First-principles data

| crystal | symmetry | case | theory | remark | result |
|---|---|---|---|---|---|
| NbPd₂ | - | (110) surface slab, thickness ≈ 9 Å, Hf substituted for the outermost Nb | vdW-DF3-opt1 | - | near-Fermi-level density of states (DOS, window half-width ≈ 0.2 eV) 0.614 states/eV per atom |
| V4Cr | R-3m | - | r2SCAN meta-GGA | - | near-Fermi-level density of states (DOS, window half-width ≈ 0.2 eV) 1.312 states/eV per atom |
| tetragonal TaRh₂Zn (1 0 0) | #139 | thickness t = 8.1 Å | HSE06 hybrid DFT | - | near-Fermi-level density of states (DOS, window half-width ≈ 0.2 eV) 0.575 states/eV per atom |
| orthorhombic LaPtGa₂Al (1 0 0) | #44 | thickness t = 12.8 Å | rev-vdW-DF2 | - | near-Fermi-level density of states (DOS, window half-width ≈ 0.2 eV) 0.584 states/eV per atom |
| rhombohedral MoPd₃ | #166 | - | r2SCAN meta-GGA | - | near-Fermi-level density of states (DOS, window half-width ≈ 0.2 eV) 0.982 states/eV per atom; mean Fermi speed 4.079 10⁵ m/s |
| tetragonal CrNi₂ (0 0 1) | #139 | thickness t = 21.3 Å | r2SCAN+rVV10 | - | near-Fermi-level density of states (DOS, window half-width ≈ 0.2 eV) 1.169 states/eV per atom |
| monoclinic PdAu₃In₂ (1 0 0) | #12 | thickness t = 12.0 Å | DFT (PBEsol) | - | near-Fermi-level density of states (DOS, window half-width ≈ 0.2 eV) 0.328 states/eV per atom |
| tetragonal Hf₄VC₅ (1 1 0) | #139 | thickness t = 9.1 Å | rev-vdW-DF2 | - | near-Fermi-level density of states (DOS, window half-width ≈ 0.2 eV) 0.246 states/eV per atom |
| hexagonal ZrCr₆Ge₆ (10-11) | #191 | thickness t = 11.5 Å | DFT-LDA | - | near-Fermi-level density of states (DOS, window half-width ≈ 0.2 eV) 0.858 states/eV per atom |
| tetragonal NbPd₄ (1 0 0) | #87 | thickness t = 15.6 Å | r2SCAN+rVV10 | - | near-Fermi-level density of states (DOS, window half-width ≈ 0.2 eV) 0.629 states/eV per atom |
| cubic La₂AuGe (1 1 0) | #225 | thickness t = 7.9 Å | HISS+SOC | - | near-Fermi-level density of states (DOS, window half-width ≈ 0.2 eV) 0.648 states/eV per atom |
| tetragonal CrMnAl₂ (1 1 0) | #99 | thickness t = 6.1 Å | vdW-DF2 | - | near-Fermi-level density of states (DOS, window half-width ≈ 0.2 eV) 0.368 states/eV per atom |
| tetragonal SrAuCuSi₂ (1 0 0) | #119 | thickness t = 8.5 Å | HSE06 hybrid DFT | - | near-Fermi-level density of states (DOS, window half-width ≈ 0.2 eV) 0.315 states/eV per atom |
| tetragonal LaRu₂Ge₂ (1 0 0) | #139 | thickness t = 4.3 Å | TM | - | near-Fermi-level density of states (DOS, window half-width ≈ 0.2 eV) 1.030 states/eV per atom |
| hexagonal SrIn₅ (10-10) | #191 | thickness t = 13.4 Å | DFT-LDA | - | near-Fermi-level density of states (DOS, window half-width ≈ 0.2 eV) 0.670 states/eV per atom |
| monoclinic Sr₄Sn₂Bi₅ (0 0 1) | #10 | thickness t = 9.9 Å | r2SCAN+SOC | - | near-Fermi-level density of states (DOS, window half-width ≈ 0.2 eV) 0.610 states/eV per atom |
| monoclinic Ga₄N₃As | #8 | - | HSEsol | - | near-Fermi-level density of states (DOS, window half-width ≈ 0.2 eV) 0.041 states/eV per atom |
| trigonal Li₃PrSb₂ (10-10) | #164 | thickness t = 3.9 Å | DFT (PBEsol) | - | near-Fermi-level density of states (DOS, window half-width ≈ 0.2 eV) 1.502 states/eV per atom; spin polarisation in the vicinity of the Fermi level 87.14 %; maximum spin magnetic moment on a single atom 2.153 μ_B |
| orthorhombic V₅Au (1 0 0) | #65 | thickness t = 6.5 Å | r2SCAN meta-GGA | - | near-Fermi-level density of states (DOS, window half-width ≈ 0.2 eV) 1.304 states/eV per atom |
| Ta₆Nb | - | (100) surface slab, t_film ≈ 10 Å, surface ∥ parent {210}_cubic, outermost Ta → Hf | DFT (PBEsol) | - | near-Fermi-level density of states (DOS, window half-width ≈ 0.2 eV) 1.409 states/eV per atom |
| tetragonal Ba₂NiO₄ | #139 | - | r2SCAN+rVV10 | - | near-Fermi-level density of states (DOS, window half-width ≈ 0.2 eV) 0.885 states/eV per atom |
| L12 YPd₃ (1 1 1) | #221 | thickness t = 4.7 Å | r2SCAN+SOC | - | near-Fermi-level density of states (DOS, window half-width ≈ 0.2 eV) 0.452 states/eV per atom |
| tetragonal MgZr₂Ti (1 1 0) | #123 | thickness t = 4.3 Å | HSE06 hybrid DFT | doubtful | near-Fermi-level density of states (DOS, window half-width ≈ 0.2 eV) 0.835 states/eV per atom |
| monoclinic ordered In₀.₂₅Ga₀.₇₅As₀.₂₅Sb₀.₇₅ (0 1 0) | #8 | thickness t = 8.3 Å | r2SCAN meta-GGA | doubtful | near-Fermi-level density of states (DOS, window half-width ≈ 0.2 eV) 0.297 states/eV per atom |